First-principles data

According to B3LYP-D4/C-PCM, the second intermediate in the aqueous cleavage of the Si-Si bond of Si(OH)3-SiH2SiH3 (a cluster model of silicon) by HF (3 further explicit waters, etchant at 1 mol/L, associative path; at this point: with the bond broken and a new group on the center) has a r(Si–Si_leaving) of 4.088 Å, an internuclear separation R(Si–F) of the new bond of 1.613 Å and an angle between the newly formed bond and the leaving-group bond of 150 deg.
According to B3LYP-D4/C-PCM, the third transition state in the aqueous cleavage of the Si-Si bond of SiF3-SiH2PH2 (a cluster model of phosphorus-doped silicon) by F⁻ (3 further explicit waters, etchant at 1 mol/L, associative path; at this point: Si-Si breaks and 2 H transfers) has a r(Si–Si_leaving) of 3.486 Å and an imag. freq. (abs. value) of 71 cm^-1.